r2SCAN gives Mg₂VI₆ (No. 162) a maximum atom-resolved spin moment of 2.781 Bohr magnetons.
MS-PBEl gives TiNi5 (Cmmm) a calculated Eg of 0.00 eV.
SCAN predicts that Ta2Ni4AlGe5 (I4/mmm) has a density of states within about 0.4 eV of the Fermi energy of 0.447 states/eV per atom.
r2SCAN gives Fe substituting for Ni in La2NiRuO6 (P21/c) (1 in 4) a M_tot per cell of 18 Bohr magnetons and a maximum atom-resolved spin moment of 3.870 Bohr magnetons.
r2SCAN predicts that As_O in a sheet of GeO (25% As) (remark: doubtful) has an E_vac − EF of 4.03 eV.
LDA gives Sr₂HfTe₄(010) surface (No. 55) (19.7 Å film) an E_vac − E_VBM of 4.40 eV.
r²SCAN+SOC gives TaIrSi (No. 62) a calculated Eg of 0.00 eV.
HSE06 gives Mg₂Sc₂Cu (No. 139) a calculated Eg of 0.00 eV.
r2SCAN gives RuWO₅ (No. 51) a density of states within about 0.4 eV of the Fermi energy of 0.247 states/eV per atom.
HSEsol predicts that RbNaSe(100) surface (No. 129) (9.6 Å film) (remark: doubtful: it includes the strain energy of another functional's geometry) has a specific surface energy of 0.34 J m-2.
PBEsol predicts that Ta3W2Mo (P4/mmm) (remark: without LO-TO splitting) has a highest optical phonon frequency at Γ of 230 cm⁻¹.
BEEF-vdW predicts that Ga₄N₂PAs (No. 25) has a calculated energy separation between the highest filled and lowest empty states of 0.000 eV.